Simulation summary

[BEEF-vdW on rev-vdW-DF2 geometries] bare (111)-oriented copper surface, ordered monolayer of the carboxylic acid C13H26O2 (R-COOH → RCOO* + ½ H2, R = dodecyl), 4.55 molecules per nm², 1 per cell (remark: this kind of calculation missed its lab check; such changes were mostly too negative): Φ_coated − Φ_uncoated = -0.88 eV
[RPBE-D3//r2SCAN+rVV10] SiMe4 adsorbed on fluorinated monoclinic ZrO2(-111), with 18.0 F per nm², coverage 0.75 per nm², intact (remark: not checked against measurements; the surface is metastable, as it has a lower form): adsorption energy (negative if bound) = -0.35 eV
[PBE0-D3(BJ)] gaseous Al(CH3)2Cl: μD = 2.12 D, E_HOMO = -7.92 eV, theoretical HOMO-LUMO gap = 7.22 eV, zero-point vibration energy = 189.8 kJ mol⁻¹, entropy S°(T) at T = 298 K = 357 J/(mol K)
[r2SCAN-D4/SMD//B3LYP-D4 with no outer waters] aqueous conversion of [Cu(C2H4NO2)(H2O)] (distorted T-shaped, singlet, ligand bound by 1 amine N and 1 carboxyl O) to [Cu(C2H4NO2)(H2O)2] (T-shaped, singlet, ligand bound by 1 amine N), balanced by liquid water; ligand, in any protonation state: glycinate (remark: not checked against measurements): ΔG° at 25 °C = 13.4 kJ mol⁻¹